Computed values

A (101̄1)-oriented surface of iron antimonide (Fe₂Sb₃) (R3̄c) (7.8 Å thick) was studied in HISS, where its computed band-gap energy equals 0.0 eV. intermetallic FeCuAl(100) (P4/nmm) (7.3 Å thick) was studied in HSE06, where its computed band-gap energy equals 0.0 eV. PdAuBi6 (R-3) was studied in HSE06, where its computed band-gap energy equals 0.0 eV. Within HSE03, ordered Mg₀.₂₅Cd₀.₇₅S₀.₅Se₀.₅(112̄0) (R3m) (4.2 Å thick) is found to have a computed band-gap energy of 3.0 eV. Within HISS+SOC, the (110) surface of MgY2Au (P4/mmm) (12.9 Å film) is found to have a computed band-gap energy of 0.0 eV. Within PBEsol, Sc₄P₃Se (Pm3̄m) is found to have a computed band-gap energy of 0.0 eV. Within HSE12+SOC, a sheet of SbSeCl (R3̄m) (2 layers thick) is found to have a computed band-gap energy of 1.9 eV. Within PBEsol, a (010)-oriented surface of zirconium molybdenum silicide (Zr₂Mo₃Si₄) (P2₁/c) (13.4 Å thick) is found to have a computed band-gap energy of 0.0 eV. intermetallic Sc₃TiIr₄(110) (P4/mmm) (6.6 Å thick) was studied in BLYP, where its computed band-gap energy equals 0.0 eV. Within HSE06, a (10-10) film of intermetallic VIrGa (roughly 12 angstroms thick, using the ordered phase's crystallographic axes) is found to have a computed band-gap energy of 0.0 eV. A sheet of ordered HfS₁.₅Te₀.₅ (Pm) (1L nanosheet) was studied in HISS+SOC, where its computed band-gap energy equals 0.7 eV. The (010) surface of HfTiMo2N4 (C2/m) (5.8 Å film) was studied in HISS, where its computed band-gap energy equals 0.0 eV. cubic NaO₃Cl(110) (9.3 Å thick) was studied in HISS, where its computed band-gap energy equals 7.3 eV. Cu₂CdSiO₄ (Pmn2₁) was studied in PBEsol, where its computed band-gap energy equals 0.0 eV. Sc₃HfC₂Sb₂ (P3m1) was studied in OFR2, where its computed band-gap energy equals 0.0 eV. intermetallic Ru₅Ir (P6̄2m) was studied in LDA, where its computed band-gap energy equals 0.0 eV.